{"formula": "trigonal Hf₆InGaN", "sg": "P3m1, trigonal", "xc": "vdW-DF-C09", "density of states within about 0.2 eV of the Fermi level [states/eV per atom]": 0.957}
{"formula": "orthorhombic SrAg₂GeO₄", "sg": "I222, orthorhombic", "xc": "LDA", "density of states within about 0.2 eV of the Fermi level [states/eV per atom]": 0.047}
{"formula": "cubic NbAu₂Zn", "sg": "Fm3̄m, cubic", "xc": "vdW-DF2", "density of states within about 0.2 eV of the Fermi level [states/eV per atom]": 0.794, "mean Fermi velocity [10⁵ m/s]": 3.299}
{"formula": "TbCuAs2", "sg": "P4/nmm", "case": "+1.5% biaxial strain in the (001) plane", "xc": "r²SCAN", "density of states within about 0.2 eV of the Fermi level [states/eV per atom]": 1.231, "spin polarisation near the Fermi level [%]": -76.64, "largest spin moment on one atom [μB]": 5.987, "energy relative to the unstrained cell [meV/atom]": 4.432, "mean in-plane stress, positive in tension [GPa]": 2.496}
{"formula": "orthorhombic TiNbGe₂Si₂", "sg": "F222, orthorhombic", "xc": "optB88-vdW", "density of states within about 0.2 eV of the Fermi level [states/eV per atom]": 0.343}
{"formula": "tetragonal TiMo₈", "sg": "I4/mmm, tetragonal", "xc": "HSE06", "density of states within about 0.2 eV of the Fermi level [states/eV per atom]": 0.380}
{"formula": "orthorhombic LaNi₂Ge", "sg": "Cmcm, orthorhombic", "case": "(001) plane strained biaxially by -1.6%", "xc": "r²SCAN", "density of states within about 0.2 eV of the Fermi level [states/eV per atom]": 0.729, "energy relative to the unstrained cell [meV/atom]": 4.086, "mean in-plane stress, positive in tension [GPa]": -2.368}
{"formula": "PtPd3Ge2", "sg": "P-6m2", "case": "on the lattice of PtNi3Ge2", "xc": "N12", "density of states within about 0.2 eV of the Fermi level [states/eV per atom]": 0.368}
{"formula": "tetragonal Sr₂HfNbSe₆", "sg": "P4/mmm, tetragonal", "xc": "r²SCAN", "density of states within about 0.2 eV of the Fermi level [states/eV per atom]": 0.271}
{"formula": "orthorhombic In₅N₂As₃", "sg": "Imm2, orthorhombic", "xc": "vdW-DF-cx", "density of states within about 0.2 eV of the Fermi level [states/eV per atom]": 0.050}
{"formula": "rhombohedral Zr₂GaB", "sg": "R3̄m, rhombohedral", "case": "(112̄0) plane strained biaxially by +1%", "xc": "LDA", "density of states within about 0.2 eV of the Fermi level [states/eV per atom]": 0.528, "mean Fermi velocity [10⁵ m/s]": 4.174}
{"formula": "monoclinic TiMo₄Al", "sg": "C2/m, monoclinic", "case": "uniaxial strain ε = +1.5% along [001]", "xc": "GGA-PBEsol", "density of states within about 0.2 eV of the Fermi level [states/eV per atom]": 0.833, "energy relative to the unstrained cell [meV/atom]": 2.526, "uniaxial stress, positive in tension [GPa]": 3.610}